{"formula": "C3H6Cl6Si3", "sg": "P-1", "case": "at 2 GPa", "xc": "HSE06+D3(BJ)", "minimum optical phonon frequency ω_min at the Γ point (imaginary modes negative) [cm⁻¹]": 55.86}
{"formula": "Ge2 Ti1", "sg": "I4/mmm", "xc": "WC", "formation energy per atom [eV/atom]": -0.3}
{"formula": "FeCoPd4Ni10", "sg": "C2/m", "case": "-0.5% uniaxial strain along [010]", "xc": "PET-OMat-S (machine-learned potential)", "atomic volume [A^3/atom]": 12}
{"formula": "Rn", "sg": "P63/mmc", "xc": "PET-MAD-S 1.6+D3(BJ) (machine-learned potential)", "c44 [GPa]": 1.33, "isotropic Poisson ratio (VRH)": 0.377}
{"formula": "Mg6 S2 Se1 Te3", "sg": "P31m", "case": "+0.5% biaxial strain parallel to (0001)", "xc": "TASK", "remark": "doubtful", "directional harmonic mean hole mass ⟨1/m_h*⟩⁻¹ [mₑ]": 0.597}
{"formula": "Lu4NO3", "sg": "Pm-3m", "xc": "DFT-PBEsol", "remark": "without LO-TO splitting", "highest optical phonon frequency at Γ [cm⁻¹]": 438}
{"formula": "Os3 P6 Sb2 W1", "sg": "Cm", "xc": "WC", "density of states within about 0.4 eV of the Fermi energy [states/eV per atom]": 0.350}
{"formula": "ZnSnCl6", "sg": "P3", "xc": "DFT-r2SCAN", "atomic volume [A^3/atom]": 24}
{"formula": "Ag2 Au5 V1", "sg": "I4/mmm", "xc": "DFT-HSE06", "remark": "doubtful: it includes the strain energy of another functional's geometry", "formation energy per atom [eV/atom]": -0.1}
{"formula": "beta-WO₃", "sg": "Pbcn", "xc": "DFT-HSE06", "calculated band-gap energy [eV]": 2.8, "experimental value": "WO3 (P21/c): band gap = 2.8 eV (approximate)"}
{"formula": "CaIn2As", "sg": "P4/mmm", "xc": "PET-MAD-S 1.6 (machine-learned potential)", "G_VRH [GPa]": 15.07, "Young's modulus E in the Hill approximation [GPa]": 40.30, "c11 [GPa]": 71.20, "c12 [GPa]": 39.07, "c13 [GPa]": 29.20, "c33 [GPa]": 47.50}
{"formula": "Fe1 Mn7", "sg": "Fm3̄m", "xc": "MACE-MPA-0 (machine-learned potential)", "K_0 [GPa]": 130}
{"formula": "Co2 P2 Sm1", "sg": "I4/mmm", "xc": "DFT-PBEsol", "atomic volume [A^3/atom]": 14}
{"formula": "Au2 In2 Sc3 Zn2", "sg": "Cm", "case": "keeping the Sc₃Au₂Al₂Zn₂ lattice", "xc": "DFT-r2SCAN", "density of states within about 0.2 eV of the Fermi energy [states/eV per atom]": 0.416, "G_VRH [GPa]": 59.48, "Young's modulus E in the Hill approximation [GPa]": 155.1, "isotropic Poisson ratio (VRH)": 0.304, "polycrystalline longitudinal sound velocity [km/s]": 4.808, "polycrystalline shear wave velocity [km/s]": 2.552}
{"formula": "Ca1 Hf1 O6 Pb2", "sg": "P4mm", "xc": "DFT-PBEsol", "average electron effective mass [mₑ]": 0.28}
{"formula": "Co2 In1 Y1", "sg": "Pmma", "xc": "DFT-r2SCAN", "a [Å]": 4.979, "lattice parameter b [Å]": 4.009, "c lattice constant [Å]": 7.276, "mass per unit volume [g/cm³]": 7.355, "average nearest-neighbor distance ⟨d_NN⟩ [Å]": 2.597}
{"formula": "Be1 S1 Se3 Zn3", "sg": "Cm", "xc": "DFT-r2SCAN", "Be-site bond length averaged over the 4 nearest neighbours [Å]": 2.256}
{"formula": "Nb5 W2", "sg": "I4/mmm", "xc": "PET-OMat-S (machine-learned potential)", "G_VRH [GPa]": 28.75, "Young's modulus E in the Hill approximation [GPa]": 82.30, "c11 [GPa]": 289.3, "c12 [GPa]": 165.1, "c13 [GPa]": 153.5, "c33 [GPa]": 274.9}
{"formula": "Mn3Pb", "sg": "Pm-3m", "xc": "TM", "remark": "not the ground state", "magnetic moment [μB/atom]": 2.3}
{"formula": "Cu3 Mo4", "sg": "Fmmm", "case": "uniaxial strain ∥ [001]: +3.6%", "xc": "HISS", "calculated band-gap energy [eV]": 0.0}
{"formula": "Pt1 Se8 Sn2 Zr1", "sg": "P2/m", "xc": "HSE06+D3", "calculated minimum vertical band gap [eV]": 0.968}
{"formula": "Cr2 N5 Ti1 W2", "sg": "P3m1", "case": "5% unlike-species pairs, P3m1 ordering", "xc": "DFT-PBEsol", "atomic volume [A^3/atom]": 9}
{"formula": "Al1 Bi1 In1 P1", "sg": "P3m1", "xc": "revTPSS", "atomic volume [A^3/atom]": 28}
{"formula": "Pt2RhCo4Ni", "sg": "P4/mmm", "xc": "DFT-PBEsol", "magnetic moment [μB/atom]": 1.2}
{"formula": "La2PbI2", "sg": "R-3m", "case": "-1% biaxial strain in the (001) plane", "xc": "vdW-DF3-opt1", "atomic volume [A^3/atom]": 39}
{"formula": "Al5 As5 B2 P2", "sg": "R3m", "case": "(0001) biaxial strain, ε_∥ = +3%, ε_⊥ = 0", "xc": "DFT-PBEsol", "calculated minimum vertical band gap [eV]": 0.261}
{"formula": "Ba1 Fe1 H1 O2", "sg": "P4/mmm", "case": "magnetic ordering: UUD", "xc": "DFT-r2SCAN", "magnetic moment [μB/atom]": 0.3}
{"formula": "TaRu5CoAl5", "sg": "I-4m2", "xc": "PET-OMat-S (machine-learned potential)", "K_0 [GPa]": 204}
{"formula": "Ru1 Y1", "sg": "P6₃/mmc", "xc": "PBEsol+DMFT", "largest lasting magnetic moment of any d shell in the paramagnetic regime [μB]": 0.044, "largest instantaneous d-shell moment m_inst [μB]": 1.466, "mass enhancement m*/m": 1.087}
{"formula": "MgCd2SeTe2", "sg": "Immm", "xc": "WC", "density of states within about 0.2 eV of the Fermi energy [states/eV per atom]": 0.280}
{"formula": "Pb1 Sn2 Te3", "sg": "P3̄m1", "xc": "mBEEF", "atomic volume [A^3/atom]": 33}
{"formula": "Ba1 Na1 P1", "sg": "F4̄3m", "xc": "PET-OMAD-S (machine-learned potential)", "remark": "without LO-TO splitting", "highest optical phonon frequency at Γ [cm⁻¹]": 184}